Calculated properties

- bare (110) surface of RuAl, ordered monolayer of the phosphonic acid C10H6F17O3P (R-PO(OH)2 → RPO3H* + ½ H2, R = 1H,1H,2H,2H-perfluorodecyl), grafting density 3.19 molecules/nm², 2 per simulation cell: optB88-vdW on rev-vdW-DF2 geometries (remark: this kind of calculation missed its lab check; r2SCAN+rVV10's magnetism here may be an artefact; such changes were mostly too negative; noisy by about 0.05 eV) WF shift vs. uncoated substrate -0.08 eV
- amorphous InGaZnO$_{4}$ with an amorphous SiO$_{2}$ overlayer (model #2), O atom (bonded to 1 Si at 1.67 Å, 1 Zn at 1.89 Å and 1 In at 2.08 Å; 2.6 Å from the defect's centre; 0.5 Å into the amorphous SiO2 from the interface) at an O vacancy with added 2 F (charge 0; 1.8 Å into the amorphous SiO2 from the interface) in a stack: HSE06 ΔSCF (remark: atoms' shifts narrowly missed their lab check; one small model of the interface; includes this model's interface dipole) O 1s chemical shift from the average binding energy in the bulk-like region of the amorphous InGaZnO$_{4}$ in the absence of the defect 0.57 eV
- amorphous InGaZnO4 (cooled at 270 K/ps), In atom (neighbours O at 2.07, 2.08, 2.10, 2.20 and 2.26 Å; nearest metal Zn at 2.91 Å; 4.96 Å from the defect) at an O vacancy holding one H (charge 0; as H on metal; the missing O was bonded to 1 In and 3 Zn; nearest metals Zn at 1.9 Å, Zn at 2.1 Å, Zn at 2.3 Å, In at 2.5 Å and Ga at 3.7 Å): LAK on r²SCAN geometries (remark: a learned potential made the glass; the structure isn't a minimum in HSE06; this form is never the stable one in HSE06) s-projected atomic spin population (PAW sphere) 0.003 electrons, spin-up minus spin-down p occupancy of the atom's PAW sphere 0.006 electrons, n$_{d}$↑ − n$_{d}$↓ in the atom's PAW sphere 0.002 electrons
- H-covered Si(110), neutral Ga atom on Si's site, 1.25 nm² cell: rev-vdW-DF2//r²SCAN+rVV10 (remark: r2SCAN+rVV10 missed its lab check) segregation energy from the sixth atomic layer to the top atomic layer (negative if favourable) 0.33 eV, segregation energy from the sixth atomic layer to the second atomic layer (negative if favourable) 0.06 eV, segregation energy from the sixth atomic layer to the third atomic layer (negative if favourable) 0.03 eV, segregation energy from the sixth atomic layer to the fourth atomic layer (negative if favourable) -0.01 eV, segregation energy from the sixth atomic layer to the top atomic layer, with that site's H gone to the gas as ½ H2 (negative if favourable) -0.12 eV
- Hf_Al near the a-HfO$_{2}$/a-Al$_{2}$O$_{3}$ interface, 2.1 Å into the amorphous Al2O3 from interface 1, at a site bonded to 5 O, Fermi level at the VBM of amorphous HfO2, against hcp Hf and fcc Al: r²SCAN (remark: one site in one model; not checked against measurements) defect formation energy E$_{f}$ for q = +1 -3.66 eV
- substitutional Cl on an Si site at the coincidence interface between tetragonal MoSi$_{2}$(110) and N-terminated hexagonal wurtzite AlN(000-1), 1 solute per 0.71 nm², 4:9 surface unit cell match, twist angle 0.1°, AlN strain -2.8% and -3.1%: PBEsol (remark: the same calculation in r2SCAN missed its lab check; an idealized interface, with no sites tried inside the AlN; the conductor would break within itself first; the fracture surfaces are metastable; includes a transfer of charge that parted faces wouldn't have) effect of solute on work of separation, per solute atom, Rice-Wang (positive = cohesion-enhancing, negative = embrittling), AlN-side fracture surface carrying the solute -1.53 eV
- an extra Be atom in fluorosilicate glass (SiOF) with 7% F, charge +1, Fermi level at mid-gap, mean over cells' lowest sites: r²SCAN (remark: not checked against measurements; the glass is a bond-switching model) solution energy relative to bulk Be 1.77 eV, solution energy relative to an isolated Be atom -2.02 eV
- m-HfO$_{2}$, defect pair of Nb at the Hf position and Al at the Hf position, charge +1, spin 1/2, about C1 symmetry, nucleus: Hf with 7 O at 2.03 to 2.28 Å, 2.28 Å from the atom with the most spin: HSE06 (remark: a lower, rearranged state exists) integrated spin magnetization in the atom's Voronoi volume -0.011 electrons, site-projected net spin of p character (PAW sphere) -0.001 electrons, atomic d spin population ρ$_{d}$ (PAW sphere) -0.010 electrons